Calculated properties

Q: What does DFT-HSE06 give for substitutional cadmium on the silver site in Al₂Ag₂S₃Se (C2) (1 of 8 replaced)?
A: The calculated widest gap near the Fermi level is 2.337 eV and the calculated gap between filled and empty levels is 0.000 eV.

Task: estimate the DFT-r2SCAN result for Pb substituting for Al in Pd3Al (I4/mcm) (1 in 8).
Answer: substitution energy 1.75 eV

Q: What does N12-SX give for the (112̄0) Cd₃MgSTe₃ surface (P3m1) (6.7 Å thick film)?
A: The ionization energy is 5.78 eV.

Task: estimate the DFT-HSE06 result for a neutral missing sodium atom (8-fold site) in Ba₆Na₁₆N (Im3̄m) (periodic cell with 46 atoms).
Answer: density of states within about 0.4 eV of the Fermi level 0.675 states/eV per atom